{"formula": "Ru2Al3", "sg": "#139", "case": "Rh diffusing by the vacancy mechanism, on Ru's site, paired with a vacancy of Ru, rich limits set by the pure elements or spontaneous vacancies, ignoring other compounds", "xc": "optB86b-vdW on r²SCAN geometries", "remark": "the same calculation in r2SCAN missed its lab check; an upper bound; diffusion in real samples may be far faster", "diffusion activation energy at the equilibrium vacancy concentration under Ru-rich conditions [eV]": 5.41, "diffusion activation energy at the equilibrium vacancy concentration under Al-rich conditions [eV]": 3.74}
{"formula": "Ir(Me-amd)(CO)2 + Cl → Ir(CH3NC(CH2)NCH3)(CO)2 + HCl in the gas phase", "case": "Me-amd: N,N'-dimethylacetamidinate", "xc": "ωB97X-D3(BJ)", "q_Ir (Hirshfeld, product 1) [e]": 0.07, "new Cl–H bond length in the second product [Å]": 1.28, "Cl–H Mayer bond order in the second product (new bond)": 0.99, "Hirshfeld charge on Cl in the second product [e]": -0.13}
{"formula": "CoH(PF3)4/CoSi2(110) with mixed Co/Si termination", "xc": "optB88-vdW//rev-vdW-DF2", "remark": "the same calculation in rev-vdW-DF2 missed its lab check on binding energies", "adsorption Gibbs free energy ΔG_ads(T, p) at T = 200 °C and p = 10 Pa, harmonic approximation [eV]": 0.63, "adsorption Gibbs free energy ΔG_ads(T, p) at T = 300 °C and p = 10 Pa, harmonic approximation [eV]": 0.90, "adsorption Gibbs free energy ΔG_ads(T, p) at T = 400 °C and p = 10 Pa, harmonic approximation [eV]": 1.18}
{"formula": "H3PO4-mediated Ge–O cleavage of Ge(OH)3-OSiH3 in water (cluster model for the oxide of SiGe)", "case": "1 further explicit water, etchant at 1 mol/L, associative path", "xc": "PBE0-D3(BJ)/SMD//B3LYP-D4", "remark": "this method missed its lab check; the change with temperature is unreliable", "log10 of the Eyring rate constant per bond (s⁻¹) at 80 °C and 1 M etchant": 5.4, "log10 of the Eyring rate constant per bond (s⁻¹) at 160 °C and 1 M etchant": 4.7}
{"formula": "SiH3Cl adsorbate on the CoSi(100) slab with mixed Co–Si termination and a pre-existing adlayer of 3.4 CO units per nm²", "case": "1.17 nm² cell", "xc": "RPBE//rev-vdW-DF2", "remark": "the same calculation in rev-vdW-DF2 missed its lab check on clean surfaces; it may split as it lands", "adsorption energy, with more negative values meaning stronger binding [eV]": -0.79}
{"formula": "ferroelectric Pca2_1 Hf0.5Zr0.5O2(001) film sandwiched between Mo(110) electrodes under short-circuit conditions", "case": "8 cation planes thick, ordered alloy, bcc Mo strained to fit the film, abrupt single-domain model, polarization counted from cubic fluorite, with Zn in place of all the outermost cations and 1 O removed for each outermost cation at its top interface", "xc": "r²SCAN+rVV10", "remark": "not checked against measurements; such voltages were far off in lab checks, mostly with the wrong sign", "built-in bias from the top-minus-bottom electron barrier difference at zero electric displacement [V]": 0.59}
{"formula": "periclase (magnesia)", "case": "N–Li complex (N(O)–Li(Mg)), charge +3, Cs symmetry, local vibrational mode: the 2nd highest of 3, an asymmetric O-N-O stretch", "xc": "RPBE at r²SCAN's lattice", "remark": "its lab check passed, but had no case like this", "wave number within the harmonic approximation [cm⁻¹]": 835}
{"formula": "α-quartz SiO2(10-10) with 7.6 vicinal silanols per nm², after replacing 7.6 OH per nm² by Cl", "case": "reaction OH(surface) + 1/2 Cl2(g) → Cl(surface) + 1/2 O2(g) + 1/2 H2(g), 1.31 nm² cell", "xc": "HSE06//r²SCAN+rVV10", "remark": "not checked against measurements", "avg. reaction energy, zero to current coverage [eV]": 2.12}
{"formula": "In-site-doped InP (F-43m) with 3.1×10²⁰ C atoms per cm³ (1.56% of that sublattice)", "case": "periodic array of neutral dopants, at the undoped r2SCAN+rVV10 lattice, site symmetry 3m, no spin-orbit coupling", "xc": "DFT (r2SCAN)", "remark": "not checked against measurements; another form is close in energy, and other methods may prefer it", "total moment μ_tot per dopant [μB]": 1, "local magnetic moment of C [μB]": 0.33, "magnetization on the sites adjacent to C [μB]": 0.02}
{"formula": "amorphous In-Ga-Zn oxide (In:Ga:Zn = 5:1:3)", "case": "In atom (bonded to 6 O; 3.81 Å from the defect) at an O vacancy holding one H (charge -1; as H on metal; the missing O was bonded to 2 In, 1 Ga and 1 Zn; nearest metals Ga at 1.8 Å, In at 2.1 Å, In at 2.2 Å, Zn at 2.2 Å and In at 3.5 Å)", "xc": "DFT (r2SCAN)", "remark": "not checked against measurements; a learned potential made the glass; it may ionize in a larger cell; metals trap two of the electrons, and in HSE06 such forms are almost never as stable as charge +1; without the cell's charged background, about 0.2 eV higher per unit of positive charge; with the core hole its sign may differ", "In 1s BE shift (initial state only) vs. mean In BE of the defect-free film [eV]": -0.14, "initial-state In 1s core-level shift (CLS) from the same atom's binding energy in the pristine structure [eV]": -0.11}
{"formula": "pristine copper (111) substrate", "case": "O atom (in C10H14CuO4; bonded to C and Cu; one of 2 alike) of the adsorbed product of the step Cu(acac)2 → Cu(acac)* + acac*, coverage 1.14 per nm²", "xc": "r²SCAN+rVV10", "remark": "the product may have lower forms", "oxygen–carbon bond length [Å]": 1.25, "oxygen–copper bond length [Å]": 2.06, "height h above the top non-H atom of the adsorbate-free slab [Å]": 2.8}
{"formula": "zinc-blende SiGe", "case": "vacancy–B complex (V(Si)–B(Ge)), an ordered alloy, charge -1, C3v symmetry, local vibrational mode: the 2nd highest of 3, in a phonon gap", "xc": "DFT (r2SCAN)", "remark": "its lab check passed, but had no case like this; the ground state's spin is unsure; a nearby empty level may soften the modes too much; another spin is lower in r2SCAN", "¹¹B→¹⁰B isotope shift of the harmonic frequency for the defect's B atom [cm⁻¹]": 5.0}